Calculated properties

silicon (Si), Cr_Si, charge -1, spin 3/2, about C3v symmetry, nucleus: Si with 4 Si at 2.33 to 2.36 Å, 4.01 Å from the atom with the most spin, mean of 3 alike; r2SCAN on HSE06 geometries (remark: the isotropic part lacks core polarization); Fermi-contact hyperfine coupling a for silicon-29 -15.0 MHz; anisotropic ²⁹Si hyperfine constant b (A∥ = a + 2b) -1.09 MHz
alpha-quartz SiO2 in P3221, As on Si's site next to a vacancy of Si, charge 0, spin 1/2, about C1 symmetry, nucleus: Si with 4 O at 1.61 to 1.62 Å, 3.12 Å from the atom with the most spin; r2SCAN on HSE06 geometries (remark: the isotropic part lacks core polarization); Fermi-contact hyperfine coupling a for silicon-29 0.03 MHz; anisotropic ²⁹Si hyperfine constant b (A∥ = a + 2b) -0.41 MHz
β-silicon nitride in #176, Ta_i, charge +1, spin 1, about S6 symmetry, nucleus: Si with 4 N at 1.71 to 1.77 Å, 2.82 Å from the atom with the most spin, mean of 6 alike; PBEsol on HSE06 geometries (remark: the isotropic part lacks core polarization); Fermi-contact hyperfine coupling a for silicon-29 0.05 MHz; anisotropic ²⁹Si hyperfine constant b (A∥ = a + 2b) -0.53 MHz
4H-silicon carbide in #186, Zn_Si, 4H polytype, charge 0, spin 1, on the hexagonal site of Si, about Cs symmetry, nucleus: Si with 4 C at 1.87 to 1.90 Å, 3.71 Å from the atom with the most spin, mean of 2 alike; PBEsol on HSE06 geometries (remark: rough, as it's sensitive to the k-mesh; the isotropic part lacks core polarization); Fermi-contact hyperfine coupling a for silicon-29 7.02 MHz; anisotropic ²⁹Si hyperfine constant b (A∥ = a + 2b) -1.05 MHz
disilicon dinitride oxide (Si2N2O) in #36, (Va_O + Va_Si) complex, charge 0, spin 1, about C1 symmetry, nucleus: Si with 1 O at 1.63 Å and 3 N at 1.69 to 1.74 Å, 1.69 Å from the atom with the most spin, the lower in isotropic coupling's size of 2 such; r2SCAN on HSE06 geometries (remark: the ground state is unsure; the isotropic part lacks core polarization); Fermi-contact hyperfine coupling a for silicon-29 16.1 MHz; anisotropic ²⁹Si hyperfine constant b (A∥ = a + 2b) -1.14 MHz